Computed values

formula & space group & theory & remark & result \\
\hline
orthorhombic Zr$_{3}$Si$_{2}$As$_{4}$ & Pmm2 & DFT-r2SCAN & - & net spin moment 0.00 Bohr magnetons per atom \\
Ti8Mo3N12 & C2/m & DFT-r2SCAN & - & formation enthalpy -1.48 eV atom⁻¹ \\
orthorhombic Mn$_{7}$Si$_{2}$B$_{6}$ & Pmmn & DFT-r2SCAN & the magnetic order is undecided & net spin moment 0.61 Bohr magnetons per atom \\
hexagonal Pr(SeH)Se & P6$_{3}$/m & DFT-HSE06 & 4f levels left out & calculated bandgap energy 1.51 eV \\